DFT results

At the ωB97M-V//ωB97X-D3(BJ) level, the exit-channel complex of the gas-phase HfF4 + AlH3 → HfHF3 + AlH2F ligand exchange (multiplicity: singlet) (remark: not checked against measurements) shows an enthalpy relative to the separated reactants at 298 K of -121.0 kJ mol⁻¹.

According to DFT (PBEsol), randomly placed Cl atoms on N sites in N1 W2 in I41/amd (N-site fraction 36%, overall site fraction 12.0/100) (remark: the lattice partly rebuilt itself on relaxing; a cell changed shape, which a film might not allow; not fully relaxed) has a D_calc of 15.4 g/cm^3 and a volume change relative to the perfect crystal with the same number of lattice sites (uncertainty at least 0.5 percentage points) of 17.7 %.

According to DFT (PBEsol), layered hexagonal (held flat) Al0.67Sc0.33N with La on 2.08% of the cation sites (stress-free, one quasi-random Al31Sc16LaN48 cell) (remark: the same calculation in HSE06 missed its lab check) has a theoretical energy band gap (counting any defect levels) of 1.3 eV.

According to LAK on r2SCAN geometries, an O atom (bonded to 1 In, 2 Ga and 1 Zn; 3.05 Å from the defect) at an O vacancy holding one H (charge -1; as H on metal; the missing O was bonded to 1 In and 2 Ga; nearest metals Ga at 1.5 Å, Ga at 1.7 Å, In at 2.7 Å, Zn at 3.1 Å and In at 3.5 Å) in amorphous In-Ga-Zn oxide (In:Ga:Zn = 1:3:2) (remark: such values missed their lab check; a learned potential made the glass; metals trap two of the electrons, and in HSE06 such forms are almost never as stable as charge +1; the sign means little, as η is near 1) has a ¹⁷O quadrupole coupling constant (C_Q) of 2.86 MHz.

At the PBEsol + Boltzmann transport with a constant mean free path level, Ge7 Re3 in Cmcm (r2SCAN-optimized geometry with lattice parameters a < b < c) (remark: not checked against measurements) shows a transverse orbital magnetoresistance Δρ/ρ at Bλ = 100 T nm (averaged over three axes) of 1.2 %, a transverse orbital magnetoresistance Δρ/ρ at Bλ = 1000 T nm (averaged over three axes) of 65 %, an orbital LMR at B × MFP = 100 T nm (mean of three axes) of 0.11 % and an orbital LMR at B × MFP = 1000 T nm (mean of three axes) of 2.7 %.

At the r2SCAN+rVV10//rev-vdW-DF2 level, the reaction cod* + O* → cyclo[CCH2CH2CHCHCH2CH2CH]* + OH* on Ir(211) (cod: 1,5-cyclooctadiene) (remark: not checked against measurements) shows a Δ_rE for separately adsorbed species of -0.27 eV.

At the ωB97X-D3(BJ) level, gaseous IrOF3⁺ (doublet, cation of: trifluorooxoiridium) shows an energy of zero-point vibrations of 0.267 eV, a harmonic wavenumber of the lowest-frequency vibration of 141 cm-1 and a highest harmonic vibrational frequency of 1083 cm-1.

According to harmonic transition-state theory on RPBE//rev-vdW-DF2, cyclo[CCHCH(O)CHCH]* + * → cyclo[CCCH(O)CHCH]* + H* over Mo(321) has a log10 of the forward rate constant in s⁻¹ at 200 °C of 12.5, a log10 of the forward rate constant in s⁻¹ at 300 °C of 12.7, a log10 of the forward rate constant in s⁻¹ at 400 °C of 12.8 and a log10 of the site-normalized backward rate constant in s⁻¹ at unit coverages, 300 °C of 2.9.

At the ωB97M-V//ωB97X-D3(BJ) level, the gas-phase dissociation BCl2(NEt2)⁻ → BCl2 + NEt2⁻ (remark: not checked against measurements; the ion is at best metastable; a dipole-bound anion wouldn't show in this basis) shows a D(0 K) of 4.00 eV.

According to r2SCAN-D4//PBE0-D3(BJ), the gas-phase reaction SiH3(NH2) → SiH2 + NH3 (remark: not checked against measurements; the saddle lies below the separated products) has a one-step enthalpy of the transition state relative to the reactants at 298 K of 283.9 kJ mol⁻¹.

At the PBEsol ΔSCF on r2SCAN+rVV10 geometries level, an O atom (in C2H3O2; bonded to C, and to Al of the surface; one of 2 alike) of reacted acetic acid (split into C2H3O2 (on Al) and H (on N)) on bare AlN(10-10) (coverage 1.08 per nm²) (remark: not checked against measurements; other products may be lower) shows an O 1s XPS chemical shift referenced to the O atom bonded to C in the free AcOH molecule of -0.33 eV.

According to LAK ΔSCF on r2SCAN geometries, an In atom (with a share of the trapped electrons; neighbours O at 2.19, 2.20 and 2.22 Å; nearest metal In at 2.98 Å; 2.71 Å from the defect) at interstitial H (charge -1; as a hydroxyl; nearest metals Zn at 2.5 Å, Ga at 2.6 Å, In at 2.7 Å, Zn at 2.8 Å and Ga at 3.0 Å) in amorphous InGaZnO4 of low density (5.53 g/cm³) (remark: not checked against measurements; a learned potential made the glass; the structure isn't a minimum in HSE06; metals trap two of the electrons, and in HSE06 such forms are almost never as stable as charge +1; includes a lasting rearrangement of the glass; without the cell's charged background, about 0.2 eV higher per unit of positive charge) has an E_B(In 3d) − ⟨E_B(In 3d, defect-free film)⟩ of 0.42 eV.